{"formula": "V2HfSrO8", "sg": "P-3m1, #164", "xc": "DFT-PBEsol", "remark": "doubtful", "harmonic average of the effective mass of holes over crystal directions [m₀]": 2.104}
{"formula": "Zn2SrCl6", "sg": "C2/m, #12", "xc": "HSE06+BSE", "binding energy of the first direct exciton [eV]": 1.136, "lowest dipole-allowed exciton energy [eV]": 4.877, "589 nm refractive index with excitonic contributions included": 1.835}
{"formula": "BiInRb2I6", "sg": "R3, #146", "case": "at 3 gigapascals", "xc": "DFT-r2SCAN", "V/N [Å³/atom]": 40.3}
{"formula": "wurtzite magnesium telluride", "sg": "P63mc, #186", "case": "under uniaxial strain of -3% in the [11-20] direction, other dimensions fixed", "xc": "DFT-r2SCAN", "remark": "without LO-TO splitting", "ω_max(Γ) [1/cm]": 277}
{"formula": "Al2HgSe4", "sg": "P-42m, #111", "xc": "DFT-r2SCAN", "remark": "without LO-TO splitting", "ω_max(Γ) [1/cm]": 396}
{"formula": "InVZrC", "sg": "P-3m1, #164", "xc": "DFT-r2SCAN", "phonon resistivity ρ_ph perpendicular to c at T = 300 K [uOhm cm]": 32.29, "phonon-limited resistivity along the c axis at 300 K [uOhm cm]": 385.2, "electron-phonon coupling strength λ": 0.814, "electron mean free path at 300 K [nm]": 5.928}
{"formula": "ZnCd3O4", "sg": "Pmmm", "xc": "DFT (LDA)", "electronic DOS in a window of about ±0.2 eV centered on the Fermi energy [states/eV per atom]": 0.128}
{"formula": "BaP3", "sg": "C2/m, #12", "case": "biaxial ε_∥ = +2%, (100) plane", "xc": "PET-OMat-S (machine-learned potential)", "energy relative to the unstrained structure [meV/atom]": 4.408, "average in-plane stress (tensile positive) [GPa]": 1.377}